DFT results

α-cristobalite SiO2(101) surface with 4.9 single silanol groups/nm², reaction O-H* + In(NMe2)3 → O-In(NMe2)2* + HNMe2 (first ligand exchange), slab area 1.63 nm² per cell; RPBE//r2SCAN+rVV10 (remark: not checked against measurements); energy of the separated products relative to the separated reactants for the best site identified -1.04 eV
reaction Ru(acac)2(CO)2* → Ru(CH3C(O)CHC(CH2)O)(acac)(CO)2* + H* on Ru(10-11), acac: acetylacetonate; optB88-vdW//rev-vdW-DF2 (remark: this method puts whole depositions too far uphill); ΔE of reaction with adsorbates at infinite separation -0.88 eV
fluorinated beta-Ga2O3(010), 11.6 F/nm², ligand transfer F* + TiCl4 → Cl* + TiFCl3, which hands Cl to a top Ga atom (originally bonded to 3 F and 2 O; already with 2 Cl in place of as many F), 1.37 nm^2 surface supercell; rev-vdW-DF2//r2SCAN+rVV10 (remark: not checked against measurements; the ligand ends on another atom; the surface is metastable, as it has a lower form); energy of reaction between the separated reactants and the separated products -0.54 eV
step in which adsorbed CCHCHCHCCHCHC and adsorbed O react to give adsorbed CCHCHCCCHCHC and adsorbed OH on Pt(111); RPBE//rev-vdW-DF2 (remark: not checked against measurements); ΔE of reaction with adsorbates at infinite separation -0.35 eV
amorphous GeSe, reaction Ge-Ge + CH3OH → Ge-OCH3 + H-Ge of one molecule with one Ge-Ge bond, at one 2.6 Å bond picked as typical, with the attacked Ge bonded to 3 Se and 1 Ge, and the leaving Ge to 2 Se and 1 Ge at angles of 94° and 103° to the bond; r2SCAN on r2SCAN+rVV10 geometries (remark: the same calculation in r2SCAN+rVV10 missed its lab check on reaction energies; a learned potential made the glass; the attacked bond doesn't fully break); energy of reaction from the separated gas molecule and glass, negative when energetically favored 1.18 eV
otherwise H-passivated Si(001)-2×1 surface with rebonded SB steps, reaction PH2C(CH3)3(g) → PH2* + C(CH3)3* (dissociative adsorption) at two neighbouring rebonded atoms at a step's foot (bare Si and bare Si), periodic surface cell, 4.73 nm²; ωB97M-V//r2SCAN+rVV10 (remark: not checked against measurements); E(product) − E(separated reactants) -3.29 eV
reaction SiH4* + Cl* -> SiH3* + HCl* on silicon-terminated CoSi2(111) precovered with 9.9 Cl/nm², cell cross-section 1.12 nm^2; rev-vdW-DF2 (remark: not checked against measurements; the surface itself rearranges; the layer rearranges into a lower form than its reference; an adsorbed state may be short-lived; the layer has a lower arrangement that the search missed; may include a further rebuilding of the surface); ΔE of reaction with adsorbates at infinite separation 0.87 eV
reaction cyclo[CH2CH2CH2CH2CH2CH]* → cyclo[CH2CH2CH2CH2CHCH]* + H* on Si-terminated Mo5Si3(110); r2SCAN+rVV10//rev-vdW-DF2 (remark: not checked against measurements); ΔE of reaction with adsorbates at infinite separation -0.50 eV
the reaction CH3C(CH3)N* → CH3C(CH2)N* + H* on Al-terminated NiAl(100); rev-vdW-DF2 (remark: not checked against measurements); ΔE of reaction with adsorbates at infinite separation -0.44 eV
reaction Ni(EtCp)2* → Ni(EtCp)* + (EtCp)* on Ni/Si-terminated NiSi(111) precovered with 1.3 (EtCp) per nm², cell cross-section 1.54 nm^2; RPBE//rev-vdW-DF2 (remark: this method puts whole depositions too far uphill); ΔE of reaction with adsorbates at infinite separation -1.73 eV
hydroxylated rutile SnO2(110), with 4.7 terminal OH and 4.7 bridging OH per nm², reaction O-SnMe3* + H2O → O-SnMe2(OH)* + CH4 (co-reactant's ligand exchange; following O-H* + SnMe4 → O-SnMe3* + CH4; the grafted Sn is bonded to one O of the surface), 1.29 nm² cell; rev-vdW-DF2//r2SCAN+rVV10 (remark: not checked against measurements; other bonds change too; sensitive to the slab's thickness); E(separated products) − E(separated reactants) -0.92 eV; product-complex energy relative to the separated reactants (products adsorbed, not yet desorbed) -1.10 eV; desorption energy of the gaseous product 0.18 eV
otherwise H-terminated Ge(001)-(2×1), reaction SiH2Cl* + H* → SiH2* + HCl(g) (elimination from an adsorbed fragment; the group's Cl leaves with the other site's H) at the two atoms of one dimer (Ge-SiH2Cl and Ge-H), periodic surface cell, 2.56 nm²; rev-vdW-DF2//r2SCAN+rVV10 (remark: not checked against measurements); overall reaction energy to separated products, best site found 1.85 eV